{"compound": "aminated monoclinic HfO2(001) slab with 3.8 NH2 and 3.8 OH per nm², both in bridge sites", "system": "surface O atom (bonded to 2 Hf; accepting an H bond from O; 0.7 Å below the adsorbate-free surface's top heavy atom) beside reacted O3 (split into HO2 (with H from the slab, on Hf) and H2NO (with NH2 from the slab, with no bond to the surface)), adsorbed at a surface density of 0.95 × 10¹⁴ per cm²", "method": "r²SCAN ΔSCF on r²SCAN+rVV10 geometries", "remark": "its lab check passed, but had no case like this; the surface is metastable, as it has a lower form; other products may be lower", "O 1s binding energy (referenced to the vacuum level of the adsorbate-free surface, calibrated to one measured line) [eV]": 534.06, "E_B(O 1s) − E_B(substrate O 1s) [eV]": -0.65, "initial-state term of ΔE_B(O 1s) relative to the substrate line [eV]": -0.76, "core-hole screening contribution to the O 1s BE shift relative to the substrate signal [eV]": 0.11}